Simulation summary

formula	system	functional	remark	¹⁴N isotropic hyperfine coupling constant [MHz]	¹⁴N anisotropic hyperfine constant b (A∥ = a + 2b) [MHz]	C$_{Q}$(¹⁴N) [MHz]	spin density integrated over the atom's Voronoi cell [electrons]
w-AlN	zirconium-hydrogen pair (Zr$_\text{Al}$–H$_\text{i}$), charge +1, spin 1/2, about Cs symmetry, nucleus: N with 4 Al at 1.90 to 1.92 Å and 1 H at 2.04 Å, 2.04 Å from the atom with the most spin, mean of 2 alike	PBEsol on HSE06 geometries	this charge is never the stable one	11.0	4.26	0.38	0.081